{"compound": "AuPd4Sc", "space_group": "Cmmm", "system": "(100) surface, t_film = 6.0 Å", "method": "r²SCAN", "electron work function [eV]": 4.48}
{"compound": "PdTeO3", "space_group": "C2/m", "method": "rVV10", "remark": "doubtful: a reported test of magnetic order or of stability may not show what is said of it", "lattice parameter a [angstrom]": 8.533, "cell parameter along the c axis [angstrom]": 6.157, "conventional unit cell angle β [°]": 129.4}